{"formula": "bare Cu(100)", "case": "ordered monolayer of the carboxylic acid C3H6O2 (R-COOH → RCOO* + ½ H2, R = ethyl), 5.26 molecules per nm², 2 per cell", "xc": "r2SCAN+rVV10 on rev-vdW-DF2 geometries", "remark": "not checked against measurements", "energy of reaction per attached molecule starting from the unfunctionalised substrate and the gas (negative if downhill) [eV]": -1.34, "work function of the bare surface [eV]": 4.67}
{"formula": "pristine α-Al2O3(0001)", "case": "ordered monolayer of the carboxylic acid C5H10O2 (R-COOH → RCOO* + H*, R = butyl, H* on a surface anion), coverage 2.56 molecules nm⁻², 1 per surface cell", "xc": "rev-vdW-DF2", "remark": "not checked against measurements", "energy of reaction per attached molecule starting from the unfunctionalised substrate and the gas (negative if downhill) [eV]": -2.64, "energy change per unit area on reaction of the gas with the uncoated surface (negative if energy is released) [eV/nm²]": -6.8}